Calculated properties

Al5Ru2Ti in Pmmm
functional: DFT-HSE06
bulk modulus B: 166 GPa

Ge in P43212
functional: vdW-DF-cx
bulk modulus B: 63 GPa
experiment: bulk modulus 76 GPa (Ge-III, st12, pressure derivative fixed at 5, compression)

ZrMgNa2SeS3 in Pm
functional: DFT-PBEsol
bulk modulus B: 50 GPa

Zn2Au2Sr in P4/nmm
functional: DFT-PBEsol
bulk modulus B: 75 GPa

CaB4O7 in Cmcm
functional: DFT-PBEsol
bulk modulus B: 192 GPa

IrLi2CuH6 in P-3m1
functional: SG4
bulk modulus B: 40 GPa

InNiIrMg in F-43m
functional: DFT-r2SCAN
bulk modulus B: 152 GPa

ZnAg2BaSi in Imm2
functional: DFT-PBEsol
bulk modulus B: 63 GPa

ScLuAl2O6 in P-3m1
functional: DFT-PBEsol
bulk modulus B: 199 GPa

MoRu5Si4 in P4/mmm
functional: DFT-HSE06
bulk modulus B: 299 GPa

Rb4IrS4 in C2/m
functional: MACE-MPA-0 (machine-learned potential)
remark: not the ground state
bulk modulus B: 19 GPa

Ac2SeH4 in R-3m
functional: DFT-PBEsol
bulk modulus B: 67 GPa

BaLuTe2H in P4/mmm, on the lattice of BaLuTe2F
functional: DFT-HSE06
remark: doubtful: the differences between the cells may be largely numerical noise or rounding
bulk modulus B: 37 GPa

Cu3K2RbP2 in R-3m
functional: DFT-HSE06
bulk modulus B: 27 GPa

AlIrZr in P-62m
functional: PET-MAD-S 1.6 (machine-learned potential)
bulk modulus B: 160 GPa

HfLi2K2S4 in C2/m, in the unit cell of K2Li2HfSe4
functional: DFT-r2SCAN
bulk modulus B: 20 GPa

MgCdZn2O4 in Pmm2
functional: MACE-MPA-0 (machine-learned potential)
bulk modulus B: 108 GPa

AlNaSe2 in I4/mcm
functional: DFT-r2SCAN
bulk modulus B: 32 GPa

RuNi3Cu4 in P-4m2
functional: DFT-PBEsol
bulk modulus B: 194 GPa

MgBa5 in P-62m
functional: DFT-r2SCAN
bulk modulus B: 8 GPa

TlLaTe2 in R-3m
functional: DFT-r2SCAN
bulk modulus B: 31 GPa

AuCo3Hf4 in Pm
functional: SevenNet-l3i5 (machine-learned potential)
bulk modulus B: 128 GPa

Pd4Pt2Cu2Ru in Imm2
functional: PET-OMat-S (machine-learned potential)
bulk modulus B: 174 GPa

InCu7 in Fm-3m
functional: DFT-PBEsol
bulk modulus B: 147 GPa